r2SCAN+rVV10 shifted to the HSE06 gap predicts that RbIn2NpI6 in R3, rhombohedral has a direct optical absorption onset E_onset at 1 μm⁻¹ of 3.30 eV, a calculated absorption edge offset above Eg of 0.49 eV, a direct optical absorption onset E_onset at 10 μm⁻¹ of 4.06 eV, a direct contribution to the absorption coefficient at 589 nm of 0.00 per μm and an ideal solar cell efficiency for a 0.5 μm thick absorber with direct absorption only of 1.8 %. r2SCAN shifted to the HSE06 gap predicts that KSnO(PO4) in Pna21 has a direct optical absorption onset E_onset at 1 μm⁻¹ of 5.82 eV, a calculated absorption edge offset above Eg of 0.64 eV, a direct optical absorption onset E_onset at 10 μm⁻¹ of 6.70 eV, a direct contribution to the absorption coefficient at 589 nm of 0.00 per μm and an ideal solar cell efficiency for a 0.5 μm thick absorber with direct absorption only of 0.0 %. r2SCAN+rVV10 shifted to the HSE06 gap predicts that C16H12BrFO2S in P-1 has a direct optical absorption onset E_onset at 1 μm⁻¹ of 4.69 eV, a calculated absorption edge offset above Eg of 0.28 eV, a direct optical absorption onset E_onset at 10 μm⁻¹ of 4.81 eV, a direct contribution to the absorption coefficient at 589 nm of 0.00 per μm and an ideal solar cell efficiency for a 0.5 μm thick absorber with direct absorption only of 0.0 %. r2SCAN+rVV10 shifted to the HSE06 gap gives H5BNCl in Cmc2_1, orthorhombic a direct optical absorption onset E_onset at 1 μm⁻¹ of 7.41 eV, a calculated absorption edge offset above Eg of 0.21 eV, a direct optical absorption onset E_onset at 10 μm⁻¹ of 8.02 eV, a direct contribution to the absorption coefficient at 589 nm of 0.00 per μm and an ideal solar cell efficiency for a 0.5 μm thick absorber with direct absorption only of 0.0 %. r2SCAN shifted to the HSE06 gap gives α-NaVO3 a direct optical absorption onset E_onset at 1 μm⁻¹ of 4.91 eV, a calculated absorption edge offset above Eg of 0.04 eV, a direct optical absorption onset E_onset at 10 μm⁻¹ of 4.99 eV, a direct contribution to the absorption coefficient at 589 nm of 0.00 per μm and an ideal solar cell efficiency for a 0.5 μm thick absorber with direct absorption only of 0.0 %. r2SCAN+rVV10 shifted to the HSE06 gap gives C10H20N6NiO8S2 in P-1, triclinic a direct optical absorption onset E_onset at 1 μm⁻¹ of 5.20 eV, a calculated absorption edge offset above Eg of 1.47 eV, a direct optical absorption onset E_onset at 10 μm⁻¹ of 5.48 eV, a direct contribution to the absorption coefficient at 589 nm of 0.00 per μm and an ideal solar cell efficiency for a 0.5 μm thick absorber with direct absorption only of 0.2 %. r2SCAN+U shifted to the HSE06 gap predicts that Ba3La2Cr2Ti3O15 in Cmmm, orthorhombic has a direct optical absorption onset E_onset at 1 μm⁻¹ of 2.95 eV, a calculated absorption edge offset above Eg of 0.07 eV, a direct optical absorption onset E_onset at 10 μm⁻¹ of 3.64 eV, a direct contribution to the absorption coefficient at 589 nm of 0.00 per μm and an ideal solar cell efficiency for a 0.5 μm thick absorber with direct absorption only of 5.0 %. r2SCAN shifted to the HSE06 gap with spin–orbit coupling predicts that Bi6ZnO8(SO4)2 in C2, monoclinic has a direct optical absorption onset E_onset at 1 μm⁻¹ of 4.04 eV, a calculated absorption edge offset above Eg of 0.18 eV, a direct optical absorption onset E_onset at 10 μm⁻¹ of 4.60 eV, a direct contribution to the absorption coefficient at 589 nm of 0.00 per μm and an ideal solar cell efficiency for a 0.5 μm thick absorber with direct absorption only of 0.0 %. r2SCAN shifted to the HSE06 gap gives RbHClF in Ima2, orthorhombic a direct optical absorption onset E_onset at 1 μm⁻¹ of 6.54 eV, a calculated absorption edge offset above Eg of 0.13 eV, a direct optical absorption onset E_onset at 10 μm⁻¹ of 7.78 eV, a direct contribution to the absorption coefficient at 589 nm of 0.00 per μm and an ideal solar cell efficiency for a 0.5 μm thick absorber with direct absorption only of 0.0 %. r2SCAN+rVV10 shifted to the HSE06 gap predicts that Tl2SeOF4 in Cmcm, orthorhombic has a direct optical absorption onset E_onset at 1 μm⁻¹ of 4.48 eV, a calculated absorption edge offset above Eg of 0.02 eV, a direct optical absorption onset E_onset at 10 μm⁻¹ of 5.09 eV, a direct contribution to the absorption coefficient at 589 nm of 0.00 per μm and an ideal solar cell efficiency for a 0.5 μm thick absorber with direct absorption only of 0.0 %. r2SCAN+rVV10 shifted to the HSE06 gap predicts that Fr2NpO2Br4 in P2_1/c, monoclinic has a direct optical absorption onset E_onset at 1 μm⁻¹ of 3.12 eV, a calculated absorption edge offset above Eg of 0.36 eV, a direct optical absorption onset E_onset at 10 μm⁻¹ of 3.18 eV, a direct contribution to the absorption coefficient at 589 nm of 0.00 per μm and an ideal solar cell efficiency for a 0.5 μm thick absorber with direct absorption only of 2.9 %. r2SCAN+rVV10 shifted to the HSE06 gap predicts that C13H12N2O2 in Cc, monoclinic has a direct optical absorption onset E_onset at 1 μm⁻¹ of 3.74 eV, a calculated absorption edge offset above Eg of 0.01 eV, a direct optical absorption onset E_onset at 10 μm⁻¹ of 3.79 eV, a direct contribution to the absorption coefficient at 589 nm of 0.00 per μm and an ideal solar cell efficiency for a 0.5 μm thick absorber with direct absorption only of 0.4 %. r2SCAN+rVV10 shifted to the HSE06 gap predicts that C20H30MnN16O4S2 in P-1, triclinic has a direct optical absorption onset E_onset at 1 μm⁻¹ of 4.38 eV, a calculated absorption edge offset above Eg of 1.43 eV, a direct optical absorption onset E_onset at 10 μm⁻¹ of 6.03 eV, a direct contribution to the absorption coefficient at 589 nm of 0.00 per μm and an ideal solar cell efficiency for a 0.5 μm thick absorber with direct absorption only of 0.4 %. r2SCAN shifted to the HSE06 gap gives CsGeON in Pca2_1, orthorhombic a direct optical absorption onset E_onset at 1 μm⁻¹ of 4.58 eV, a calculated absorption edge offset above Eg of 0.39 eV, a direct optical absorption onset E_onset at 10 μm⁻¹ of 5.26 eV, a direct contribution to the absorption coefficient at 589 nm of 0.00 per μm and an ideal solar cell efficiency for a 0.5 μm thick absorber with direct absorption only of 0.0 %. r2SCAN+rVV10 shifted to the HSE06 gap predicts that C7H7N2NdO8 in P-1, triclinic (remark: 4f levels left out) has a direct optical absorption onset E_onset at 1 μm⁻¹ of 4.53 eV, a calculated absorption edge offset above Eg of 0.11 eV, a direct optical absorption onset E_onset at 10 μm⁻¹ of 5.10 eV, a direct contribution to the absorption coefficient at 589 nm of 0.00 per μm and an ideal solar cell efficiency for a 0.5 μm thick absorber with direct absorption only of 0.0 %. r2SCAN+rVV10 shifted to the HSE06 gap gives In2SiF6 in Fmmm a direct optical absorption onset E_onset at 1 μm⁻¹ of 3.77 eV, a calculated absorption edge offset above Eg of 0.75 eV, a direct optical absorption onset E_onset at 10 μm⁻¹ of 3.77 eV, a direct contribution to the absorption coefficient at 589 nm of 0.00 per μm and an ideal solar cell efficiency for a 0.5 μm thick absorber with direct absorption only of 0.3 %. r2SCAN shifted to the HSE06 gap gives SrZrTeO6 in P-31c, trigonal a direct optical absorption onset E_onset at 1 μm⁻¹ of 5.33 eV, a calculated absorption edge offset above Eg of 0.52 eV, a direct optical absorption onset E_onset at 10 μm⁻¹ of 5.77 eV, a direct contribution to the absorption coefficient at 589 nm of 0.00 per μm and an ideal solar cell efficiency for a 0.5 μm thick absorber with direct absorption only of 0.0 %. r2SCAN shifted to the HSE06 gap with spin–orbit coupling gives SrBiO2Cl in Cmcm, orthorhombic a direct optical absorption onset E_onset at 1 μm⁻¹ of 4.59 eV, a calculated absorption edge offset above Eg of 0.38 eV, a direct optical absorption onset E_onset at 10 μm⁻¹ of 4.81 eV, a direct contribution to the absorption coefficient at 589 nm of 0.00 per μm and an ideal solar cell efficiency for a 0.5 μm thick absorber with direct absorption only of 0.0 %. r2SCAN shifted to the HSE06 gap predicts that Fr3PaF8 in I4/mmm, tetragonal has a direct optical absorption onset E_onset at 1 μm⁻¹ of 6.74 eV, a calculated absorption edge offset above Eg of 0.02 eV, a direct optical absorption onset E_onset at 10 μm⁻¹ of 6.93 eV, a direct contribution to the absorption coefficient at 589 nm of 0.00 per μm and an ideal solar cell efficiency for a 0.5 μm thick absorber with direct absorption only of 0.0 %. r2SCAN shifted to the HSE06 gap predicts that Rb6U2Mo4O21 in P-1, triclinic has a direct optical absorption onset E_onset at 1 μm⁻¹ of 4.16 eV, a calculated absorption edge offset above Eg of 0.02 eV, a direct optical absorption onset E_onset at 10 μm⁻¹ of 4.16 eV, a direct contribution to the absorption coefficient at 589 nm of 0.00 per μm and an ideal solar cell efficiency for a 0.5 μm thick absorber with direct absorption only of 0.0 %. r2SCAN shifted to the HSE06 gap predicts that RbNdTa2O7 in P4/mmm, tetragonal (remark: 4f levels left out) has a direct optical absorption onset E_onset at 1 μm⁻¹ of 4.89 eV, a calculated absorption edge offset above Eg of 1.21 eV, a direct optical absorption onset E_onset at 10 μm⁻¹ of 5.75 eV, a direct contribution to the absorption coefficient at 589 nm of 0.00 per μm and an ideal solar cell efficiency for a 0.5 μm thick absorber with direct absorption only of 0.0 %. r2SCAN shifted to the HSE06 gap predicts that PrAlO3 in R-3c (remark: 4f levels left out) has a direct optical absorption onset E_onset at 1 μm⁻¹ of 5.74 eV, a calculated absorption edge offset above Eg of 0.29 eV, a direct optical absorption onset E_onset at 10 μm⁻¹ of 6.68 eV, a direct contribution to the absorption coefficient at 589 nm of 0.00 per μm and an ideal solar cell efficiency for a 0.5 μm thick absorber with direct absorption only of 0.0 %. r2SCAN+rVV10 shifted to the HSE06 gap predicts that Rb2CuTaS4 in Fddd, orthorhombic has a direct optical absorption onset E_onset at 1 μm⁻¹ of 3.62 eV, a calculated absorption edge offset above Eg of 0.21 eV, a direct optical absorption onset E_onset at 10 μm⁻¹ of 3.81 eV, a direct contribution to the absorption coefficient at 589 nm of 0.00 per μm and an ideal solar cell efficiency for a 0.5 μm thick absorber with direct absorption only of 0.8 %. r2SCAN shifted to the HSE06 gap predicts that Tl3Ag(SeO4)2 in P-3m1 has a direct optical absorption onset E_onset at 1 μm⁻¹ of 4.46 eV, a calculated absorption edge offset above Eg of 0.35 eV, a direct optical absorption onset E_onset at 10 μm⁻¹ of 4.57 eV, a direct contribution to the absorption coefficient at 589 nm of 0.00 per μm and an ideal solar cell efficiency for a 0.5 μm thick absorber with direct absorption only of 0.0 %.